DFT results

Formula, Symmetry, System, Method, Electron affinity [eV]
Ba2P2O7 (101), "Pnma, orthorhombic", "outermost layer Ba, subsurface BaO2 and PO3, from the bulk band edges", DFT (r2SCAN), -1.5
tetradymite (Bi2Te2S), "R-3m, rhombohedral", "(0001) face, outermost layer Te, subsurface Bi, from the bulk band edges", hybrid DFT (HSE06), 4.6
Cu2InO4 (copper indium oxide), "I41/a, tetragonal", "(101) face, outermost layer O, subsurface InO, from the bulk band edges", DFT (r2SCAN), 5.4
SrCaMo2O8 (strontium calcium molybdenum oxide), "I-4m2, tetragonal", "(101) face, outermost layer Sr, subsurface 2 O, from the bulk band edges", hybrid DFT (HSE06), 1.5